Calculated properties

PbY6Ge2S14 (P3) was studied in r2SCAN, where its V/N equals 22 Å³/atom.
Within r2SCAN+rVV10, Cs3Sc8Hf4O8N8 (R32) is found to have a V/N of 14 Å³/atom.